Simulation summary

| compound | case | functional | remark | A_iso(⁶⁷Zn) [MHz] | principal ⁶⁷Zn hyperfine coupling constant of smallest magnitude [MHz] | ⁶⁷Zn hyperfine coupling A_yy (intermediate-magnitude principal value) [MHz] | principal ⁶⁷Zn hyperfine coupling constant of largest magnitude [MHz] |
|---|---|---|---|---|---|---|---|
| amorphous InGaZnO4 | Zn atom (neighbours O at 1.89, 1.89 and 2.12 Å; H at 1.65 Å; nearest metal Ga at 2.89 Å; 1.65 Å from the defect) at an O vacancy holding one H (charge 0; as H on metal; the missing O was bonded to 2 Ga and 1 Zn; nearest metals Ga at 1.7 Å, Ga at 1.8 Å, Zn at 2.0 Å, Zn at 3.8 Å and In at 3.8 Å) | r²SCAN | not checked against measurements; a learned potential made the glass; it may ionize in a larger cell; the isotropic part lacks core polarization; this form is never the stable one in HSE06 | 38.9 | 33.6 | 35.7 | 47.2 |